Simulation summary

With DFT (r2SCAN), we obtain for cerium erbium sulfide (CeEr₃S₆) [P2₁/m] (at T = 300 K) a frequency at 50% cumulative lattice thermal conductivity for 100 nm grains of 57 cm^-1 and a frequency at 90% cumulative lattice thermal conductivity for 100 nm grains of 112 cm^-1. With r²SCAN+SOC, we obtain for electron carriers in potassium mercury oxide (K₂HgO₂) [I4/mmm] a Seebeck coefficient at 900 K and a carrier concentration of 1e+18 cm⁻³ of -735 μV K⁻¹, a Seebeck coefficient at 900 K and a carrier concentration of 1e+19 cm⁻³ of -537 μV K⁻¹, a Seebeck coefficient at 900 K and a carrier concentration of 1e+20 cm⁻³ of -338 μV K⁻¹ and a Seebeck coefficient at 900 K and a carrier concentration of 1e+21 cm⁻³ of -145 μV K⁻¹. Calculations on zircon-type scandium vanadate [I4₁/amd] with DFT (r2SCAN) yield a Δa/a_0 in percent at a ΔV/V_0 of 1% of 0.37 and a percentage lattice strain Δc/c at 1% volume dilatation of 0.26. With DFT (r2SCAN), we obtain for AlAs₆Nb₃O₂₄ [R3] (remark: without LO-TO splitting) a maximum zone-center phonon frequency (no LO-TO splitting) of 1050 cm^-1. With r²SCAN+SOC, we obtain for hole carriers in orpiment (arsenic trisulfide) a Seebeck coefficient at 300 K and a carrier concentration of 1e+18 cm⁻³ of 570 μV K⁻¹, a Seebeck coefficient at 300 K and a carrier concentration of 1e+19 cm⁻³ of 372 μV K⁻¹, a Seebeck coefficient at 300 K and a carrier concentration of 1e+20 cm⁻³ of 183 μV K⁻¹ and a Seebeck coefficient at 300 K and a carrier concentration of 1e+21 cm⁻³ of 52 μV K⁻¹. Calculations on electron carriers in cadmium hexafluorozirconate (CdZrF₆) [Fm-3m] with r²SCAN+SOC yield a maximum power factor per unit relaxation time (PF/τ) at 300 K of 3.4 ×10¹⁰ W/(m K² s), a maximum power factor per unit relaxation time (PF/τ) at 600 K of 9.3 ×10¹⁰ W/(m K² s) and a maximum power factor per unit relaxation time (PF/τ) at 900 K of 16 ×10¹⁰ W/(m K² s). Calculations on Al₄CdSSb₄ [R3m] with r²SCAN+rVV10 and r²SCAN (remark: signs depend on the cell's orientation) yield a piezoelectric coefficient e15 of 0.00 C m⁻², a piezoelectric coefficient e22 of -0.04 C m⁻², a piezoelectric coefficient e31 of -0.11 C m⁻² and a piezoelectric coefficient e33 of -0.13 C m⁻². Calculations on C₃N₂Zr₆ [C2/m] with DFT (r2SCAN) (remark: without LO-TO splitting) yield a maximum zone-center phonon frequency (no LO-TO splitting) of 636 cm^-1.